With PBEsol, we obtain for cubic AlZnRhIr (space group F-43m) a lowest optical phonon at the zone centre (negative if imaginary) of 176.1 cm⁻¹.
With HSE06+D3(BJ), we obtain for 3R-Ta₂CS₂ a lowest optical phonon at the zone centre (negative if imaginary) of 114.3 cm⁻¹.
With HISS, we obtain for ilmenite-type MnNaCl₃ a lowest optical phonon at the zone centre (negative if imaginary) of 87.77 cm⁻¹.
Calculations on cubic ZnSc₃N (space group Pm-3m) with HSE06 yield a lowest optical phonon at the zone centre (negative if imaginary) of 144.2 cm⁻¹.
Calculations on tetragonal Al₂GaBN₄ (space group I-4) (at p = 2 GPa) with PBEsol yield a lowest optical phonon at the zone centre (negative if imaginary) of 283.9 cm⁻¹, a mean lattice thermal conductivity at 300 K of 74.46 W/(m K), a lattice thermal conductivity across the c axis at 300 K of 77.72 W/(m K), a lattice thermal conductivity along the c axis at 300 K of 67.93 W/(m K) and a mean lattice thermal conductivity at 300 K with a single isotope of each element of 79.24 W/(m K).
Calculations on hexagonal TiAs (space group P-6m2) (-2% (0001) biaxial strain) with HSE12s yield a lowest optical phonon at the zone centre (negative if imaginary) of 254.9 cm⁻¹.
With HSE06, we obtain for orthorhombic CdHf₂N (space group Cmcm) a lowest optical phonon at the zone centre (negative if imaginary) of 59.10 cm⁻¹.
Calculations on η-Ti3N2 (space group R-3m) (at 20 GPa) with HSE06 yield a lowest optical phonon at the zone centre (negative if imaginary) of 177.9 cm⁻¹.
With r²SCAN, we obtain for rocksalt TiC (space group Fm-3m) (-1.5% axial strain in the [001] direction) a lowest optical phonon at the zone centre (negative if imaginary) of 502.6 cm⁻¹, a resistivity from phonons at 300 K (in the basal plane) of 11.78 μΩ cm, a resistivity from phonons at 300 K (along c) of 10.94 μΩ cm, an electron-phonon coupling constant λ of 0.205 and an electrons' mean free path at 300 K of 23.47 nm. When unstrained TiC (Fm-3m) is measured, the resistivity is 70 μΩ cm (ceramic, 293 K). When unstrained TiC (cubic, Fm-3m) is measured, the resistivity is 52.5 μΩ cm.
Calculations on ZrNbAl6 (space group C2/m) with PBEsol yield a lowest optical phonon at the zone centre (negative if imaginary) of 144.9 cm⁻¹, an electron-phonon coupling constant λ of 0.171 and an electrons' mean free path at 300 K of 13.90 nm.
With MEAM (force field), we obtain for L12 FePt3 (space group Pm-3m) (+1.5% uniaxial strain along [110]) (remark: not the ground state) a lowest optical phonon at the zone centre (negative if imaginary) of 117.3 cm⁻¹.
Calculations on tetragonal IrRh₂Sb (space group I4/mmm) with LDA yield a lowest optical phonon at the zone centre (negative if imaginary) of 113.2 cm⁻¹.
Calculations on HgCaC4N4S4 (space group I-4) with r²SCAN yield a lowest optical phonon at the zone centre (negative if imaginary) of -63.06 cm⁻¹, a mean electronic relative permittivity of 3.445, a long-wavelength refractive index (mean over directions) of 1.856 and a birefringence (extraordinary less ordinary index) of -0.221.
With MACE-MPA-0 (machine-learned potential), we obtain for Heusler AlCo₂Nb (-0.8% (001) biaxial strain) a lowest optical phonon at the zone centre (negative if imaginary) of 148.0 cm⁻¹.
Calculations on monoclinic SOI₂ (space group P2₁/m) (at the lattice parameters of SOBr₂) with SevenNet-l3i5+D3(BJ) (machine-learned potential) yield a lowest optical phonon at the zone centre (negative if imaginary) of 18.66 cm⁻¹.
With PET-MAD-S 1.6 (machine-learned potential), we obtain for TiReSn2S8 (space group C2/m) (on the lattice of ZrReSn2S8) a lowest optical phonon at the zone centre (negative if imaginary) of -160.0 cm⁻¹.
Calculations on hexagonal Al₂PtHf₆ (space group P-62m) (at p = 8 GPa) with r²SCAN yield a lowest optical phonon at the zone centre (negative if imaginary) of 88.91 cm⁻¹.
With PET-OMAD-S (machine-learned potential), we obtain for MgPt5 (space group Cmmm) (+0.75% uniaxial strain along [100]) a lowest optical phonon at the zone centre (negative if imaginary) of 89.89 cm⁻¹.
With HSE06, we obtain for La2AsTe (space group R-3m) (-1% biaxial strain in the (11-20) plane) a lowest optical phonon at the zone centre (negative if imaginary) of 99.93 cm⁻¹.
Calculations on BaZrF6 (space group Cmme) (+3% biaxial strain in the (001) plane, other dimensions held) with HSE06 yield a lowest optical phonon at the zone centre (negative if imaginary) of 47.15 cm⁻¹.
With r²SCAN, we obtain for BeZn4Se2Te3 (space group Cm) (at 1 GPa) a lowest optical phonon at the zone centre (negative if imaginary) of 48.51 cm⁻¹, a mean electronic relative permittivity of 7.169 and a long-wavelength refractive index (mean over directions) of 2.678.
Calculations on CsKNa2S2 (space group P4mm) with PBEsol yield a lowest optical phonon at the zone centre (negative if imaginary) of 70.37 cm⁻¹, a mean electronic relative permittivity of 3.821, a long-wavelength refractive index (mean over directions) of 1.955 and a birefringence (extraordinary less ordinary index) of 0.007.
With vdW-DF2, we obtain for tetragonal Al₅P₂As₃ (space group I-4m2) a lowest optical phonon at the zone centre (negative if imaginary) of 78.79 cm⁻¹.
With PET-MAD-S 1.6 (machine-learned potential), we obtain for trigonal SnSi₅ (space group P3m1) a lowest optical phonon at the zone centre (negative if imaginary) of 69.01 cm⁻¹, a mean lattice thermal conductivity at 300 K of 43.74 W/(m K), a lattice thermal conductivity across the c axis at 300 K of 54.47 W/(m K), a lattice thermal conductivity along the c axis at 300 K of 22.27 W/(m K) and a mean lattice thermal conductivity at 300 K with a single isotope of each element of 48.19 W/(m K).